{"formula": "cubic CaIr", "sg": "Pm-3m, #221", "xc": "DFT-PBE", "formation energy [eV per atom]": 0.0}
{"formula": "LuNi2B2C", "sg": "I4/mmm", "case": "(112) surface, no spin", "xc": "DFT-r2SCAN", "work function [eV]": 4.2}
{"formula": "rhombohedral Ca2SbI", "sg": "R-3m, #166", "xc": "DFT-r2SCAN", "density [g/cm³]": 3.91, "energy above competing phases [meV/atom]": 10, "cohesive energy [eV/atom]": 3.47}
{"formula": "rock-salt LuN(100) surface", "xc": "DFT-PBE", "work function [eV]": 3.1}
{"formula": "orthorhombic Th2Ni7RhP", "sg": "Amm2, #38", "xc": "DFT-r2SCAN", "magnetic moment [μB per atom]": 0.0}
{"formula": "three-coordinated O vacancy next to the Al dopant in the HfO2 layer of a HfO2 (4 nm)/SiO2 (3 nm) stack", "xc": "HSE06 defect levels and relaxation energies in a Poisson and trap-rate device model", "memory window [V]": 3.73, "log10 of the retention time in s": 3.45, "log10 of the erase time in s": -3.15}
{"formula": "tetragonal YNbSi", "sg": "P4/nmm, #129", "xc": "DFT-r2SCAN", "volume [Å³ per atom]": 21}
{"formula": "fergusonite LaNbO4", "sg": "C2/c, #15", "case": "interstitial O (O_i)", "xc": "DFT-r2SCAN", "binding energy of one added O atom [eV]": -1.11, "volume that one added O atom takes up [Å³]": 9.7, "change of the cell's net moment with one O atom added [μB]": 0.00}
{"formula": "rock-salt RbCl", "sg": "Fm-3m", "xc": "DD-r²SCANH with spin-orbit coupling", "excess of the least direct gap over the band gap by DD-r2SCANH [eV]": 0.00}
{"formula": "Li4Sc5Po6Te4", "sg": "P-3m1", "xc": "r²SCAN+rVV10", "formation energy [eV per atom]": -1.2}
{"formula": "tetragonal ThPd2(001) surface", "sg": "I4/mmm, #139", "xc": "RPBE", "remark": "on (001), nearest to Pd", "barrier to splitting gaseous H2 in RPBE [eV]": 0.21, "transition-state energy for splitting H2 in RPBE [eV]": 0.21, "energy of H2's fragments side by side in RPBE [eV]": -0.54}
{"formula": "orthorhombic BaSrScAlPo5", "sg": "Pnma, #62", "xc": "r²SCAN+rVV10", "formation energy [eV per atom]": -1.2}
{"formula": "monoclinic InZr2SbO8", "sg": "C2/m, #12", "xc": "DFT-HSE06", "calculated least direct gap [eV]": 4.00}
{"formula": "D019 Fe3Sn", "sg": "P63/mmc", "xc": "DFT-r2SCAN", "formation energy [eV per atom]": 0.1}
{"formula": "orthorhombic CrOCl", "sg": "Pmmn, #59", "case": "compare: mixture", "xc": "DFT-PBE", "volume in PBE [Å³ per atom]": 18.30, "formation energy in PBE [eV per atom]": -1.600, "largest moment on an atom in PBE [μB]": 2.42, "experiment": "formation enthalpy -139 kcal/mol"}
{"formula": "orthorhombic InCl", "sg": "Cmcm, #63", "xc": "r²SCAN+rVV10", "barrier to sliding [meV/Å²]": 5.45, "barrier to sliding, at the harder gap if there are two [meV/Å²]": 5.45}
{"formula": "cubic Tl2CaO4", "sg": "Fd-3m, #227", "case": "ion: Ca, by: vacancy, directions: 1", "xc": "r²SCAN (on a learned potential's structures, which DFT didn't relax again where its forces were small, with any size correction from that potential's own relaxations)", "migration barrier for Ca by vacancies [eV]": 0.46}
{"formula": "hexagonal SrIr3B2", "sg": "P6/mmm, #191", "xc": "DFT-r2SCAN", "formation energy [eV per atom]": -0.6}
{"formula": "rhombohedral KLiNb2O6", "sg": "R3, #146", "xc": "HSE06+D3", "volume [Å³ per atom]": 12}
{"formula": "monoclinic Pt4Ge3P", "sg": "Pm, #6", "xc": "DFT-PBE", "density [g/cm³]": 12.77, "energy above competing phases [meV/atom]": 99, "cohesive energy [eV/atom]": 5.00, "states at Fermi level [per eV per atom]": 0.33}
{"formula": "orthorhombic PdAl12", "sg": "Cmmm, #65", "case": "compare: mixture", "xc": "RPBE", "volume in RPBE [Å³ per atom]": 17.14, "formation energy in RPBE [eV per atom]": -0.116}
{"formula": "orthorhombic TlPO3", "sg": "C2221, #20", "xc": "r²SCAN+rVV10", "volume [Å³ per atom]": 16}
{"formula": "Sc2CBr2", "sg": "R-3m", "xc": "optB86b-vdW", "density [g/cm³]": 4.40, "energy above competing phases [meV/atom]": -40}
{"formula": "monoclinic K2Tc3Se6", "sg": "C2/c, #15", "xc": "DFT-HSE06", "calculated band gap [eV]": 1.6}